Calculated properties

We ran ωB97M-V/SMD//B3LYP-D4 on the first transition state in the aqueous cleavage of the Si-H bond of SiH(SiH3)2-H (a cluster model of silicon) by OH⁻ (6 further explicit waters, etchant at 1 mol/L, associative path; at this point: Si-O forms) and found that its WBI of the Si–H bond to the leaving group is 0.83, its IAO-derived charge of the silicon center is 0.30 e, its IAO charge on the leaving H is -0.24 e and its WBI of the forming Si–O bond is 0.19.
When bismuth replacing gallium in β-gallium oxide (charge +2, on the Ga site with 6 O at 1.94 to 2.07 Å, atom: Ga with 6 O at 1.90 to 2.16 Å, 3.2 Å from the defect) is calculated with r²SCAN, the ground-state partial charge on gallium from Bader analysis is 2.00 e and the Δq_Bader(Ga) relative to the pristine bulk is 0.00 e.